Crystal	Space group	Method	Remark	Highest zone-center phonon frequency [cm-1]
rhombohedral BiSr₄O₆	R-3c	r2SCAN	without LO-TO splitting	519
monoclinic Pd₅B₂	C2/c	r2SCAN	without LO-TO splitting	541
Mn2AlCr3Se8	R-3m	r2SCAN	without LO-TO splitting	317
AgNb(AsO4)2	P-3m1	r2SCAN	has imaginary modes; without LO-TO splitting	1028
stillwellite-type LaGeBO₅	P3₁	r2SCAN	without LO-TO splitting	1101
triclinic PtSi₃As₂	P1	r2SCAN	without LO-TO splitting	462
orthorhombic TiMnSr₄O₈	Cmmm	r2SCAN+U	without LO-TO splitting	803
monoclinic RuSrO₃	Cm	PBEsol+U	without LO-TO splitting	707
Th2B2C3	Pnnm	r2SCAN	without LO-TO splitting	1376
monoclinic In₂Zn₂F₇	C2/m	r2SCAN	has imaginary modes; without LO-TO splitting	431
krausite (KFe(SO₄)₂·H₂O)	-	r2SCAN+U	without LO-TO splitting	3558
hexagonal InAuY	P-62m	r2SCAN	without LO-TO splitting	171
monoclinic ScBi₃O₆	P2₁/c	r2SCAN	without LO-TO splitting	558
orthorhombic AuAg₂PS₄	Fmm2	r2SCAN	has imaginary modes; without LO-TO splitting	563
BTe	R-3m	r2SCAN+rVV10	without LO-TO splitting	1000
triclinic In₂SiS₃	P-1	r2SCAN+rVV10	without LO-TO splitting	564